Calculated properties

With r2SCAN meta-GGA, we obtain for SrBa2SeO6 (Fm-3m, no. 225) a wavenumber of the lowest-lying optical phonon at the Brillouin zone centre (negative if imaginary) of 66.21 cm-1, a relative permittivity ε_r (electronic contribution, averaged over directions) of 3.817, a long-wavelength index of refraction (isotropic average) of 1.954 and a refractive index difference n_e − n_o of 0.000. With r2SCAN meta-GGA, we obtain for Ga2Au2CaSr (P-3m1, no. 164) (+0.75% uniaxial strain along [1-100]) a wavenumber of the lowest-lying optical phonon at the Brillouin zone centre (negative if imaginary) of 58.01 cm-1. Calculations on GaIrCu2 (P4/mmm, no. 123) with r2SCAN meta-GGA yield a wavenumber of the lowest-lying optical phonon at the Brillouin zone centre (negative if imaginary) of 133.8 cm-1. With r2SCAN+rVV10, we obtain for VS2 (P63mc, no. 186) (remark: not the ground state; doubtful) a wavenumber of the lowest-lying optical phonon at the Brillouin zone centre (negative if imaginary) of 31.00 cm-1. Calculations on Al3GaN4 (P-4m2, no. 115) with r2SCAN meta-GGA (remark: doubtful: the pseudopotential, basis or grid may have caused an error) yield a wavenumber of the lowest-lying optical phonon at the Brillouin zone centre (negative if imaginary) of 201.3 cm-1. Calculations on alpha-Cr2Ti (+1.12% shear strain between [001] and [110]) with HSE12 yield a wavenumber of the lowest-lying optical phonon at the Brillouin zone centre (negative if imaginary) of 246.8 cm-1. With HSE06 hybrid DFT, we obtain for Al2Co2Si (P-3m1, no. 164) (-1% uniaxial strain along [0001]) a wavenumber of the lowest-lying optical phonon at the Brillouin zone centre (negative if imaginary) of 244.9 cm-1. Calculations on W2ZrHfGe2 (I4mm, no. 107) (on the lattice of HfZrV2Ge2) with PET-OMAD-S (machine-learned potential) yield a wavenumber of the lowest-lying optical phonon at the Brillouin zone centre (negative if imaginary) of 95.72 cm-1. Calculations on GeBi2SeTe3 (R3m, no. 160) (+3.6% biaxial strain in the (11-20) plane, other dimensions held) with rVV10 yield a wavenumber of the lowest-lying optical phonon at the Brillouin zone centre (negative if imaginary) of 20.30 cm-1. Calculations on TlIn2RbSe4 (P-6m2, no. 187) (+2% biaxial strain in the (10-10) plane, other dimensions held) with DFT (PBEsol) yield a wavenumber of the lowest-lying optical phonon at the Brillouin zone centre (negative if imaginary) of 29.67 cm-1. Calculations on Zn2Cu2ZrSr (P-3m1, no. 164) with DFT (PBEsol) yield a wavenumber of the lowest-lying optical phonon at the Brillouin zone centre (negative if imaginary) of 73.68 cm-1, a basal-plane ρ_e-ph at 300 K of 21.96 uOhm cm, an e-ph resistivity at 300 K (I ∥ c) of 138.4 uOhm cm, a λ of 0.449 and an electronic mean free path at T = 300 K of 4.859 nm. Calculations on 2H-SnS2 (P-3m1, no. 164) (-0.8% biaxial strain in the (10-10) plane) with HSE06+D3 yield a wavenumber of the lowest-lying optical phonon at the Brillouin zone centre (negative if imaginary) of 206.6 cm-1. With DFT (PBEsol), we obtain for Lu4Ba3O9 (R32, no. 155) (+3.6% shear strain between [11-20] and [1-100]) a wavenumber of the lowest-lying optical phonon at the Brillouin zone centre (negative if imaginary) of 17.14 cm-1, a relative permittivity ε_r (electronic contribution, averaged over directions) of 4.424 and a long-wavelength index of refraction (isotropic average) of 2.103. Calculations on Lu2Ge2O7 (C2/m, no. 12) with HSE06 hybrid DFT yield a wavenumber of the lowest-lying optical phonon at the Brillouin zone centre (negative if imaginary) of 63.18 cm-1. Calculations on CdI2-type MnO2 with r2SCAN+rVV10 yield a wavenumber of the lowest-lying optical phonon at the Brillouin zone centre (negative if imaginary) of 448.2 cm-1. Calculations on MoHfZr (P3m1, no. 156) with PET-OMAD-S (machine-learned potential) yield a wavenumber of the lowest-lying optical phonon at the Brillouin zone centre (negative if imaginary) of 120.4 cm-1. Calculations on SnCa2GeTe4 (P2/m, no. 10) with DFT (PBEsol) yield a wavenumber of the lowest-lying optical phonon at the Brillouin zone centre (negative if imaginary) of 43.38 cm-1. Calculations on LuBaO6Br (P312, no. 149) with WC yield a wavenumber of the lowest-lying optical phonon at the Brillouin zone centre (negative if imaginary) of -28.18 cm-1. Calculations on CuPdAsSe (P4/nmm, no. 129) with MACE-MPA-0 (machine-learned potential) yield a wavenumber of the lowest-lying optical phonon at the Brillouin zone centre (negative if imaginary) of -47.83 cm-1. With r2SCAN meta-GGA, we obtain for CrRb2Br4 (I4/mmm, no. 139) a wavenumber of the lowest-lying optical phonon at the Brillouin zone centre (negative if imaginary) of 48.43 cm-1. Calculations on Zn2SSe (I-42d) (+0.5% biaxial strain in the (110) plane) with MACE-MPA-0 (machine-learned potential) yield a wavenumber of the lowest-lying optical phonon at the Brillouin zone centre (negative if imaginary) of 74.99 cm-1. Calculations on Ca3Na3AsSb2 (P-62m, no. 189) with DFT (PBEsol) yield a wavenumber of the lowest-lying optical phonon at the Brillouin zone centre (negative if imaginary) of 74.59 cm-1. Calculations on In4P2AsSb (P3m1, no. 156) (-3% biaxial strain in the (0001) plane, other dimensions held) with GFN1-xTB (tight binding) yield a wavenumber of the lowest-lying optical phonon at the Brillouin zone centre (negative if imaginary) of -31.76 cm-1. Calculations on Al3Cu2 (P-3m1, no. 164) (+3.6% shear strain between [11-20] and [0001]) with r2SCAN meta-GGA yield a wavenumber of the lowest-lying optical phonon at the Brillouin zone centre (negative if imaginary) of 129.6 cm-1.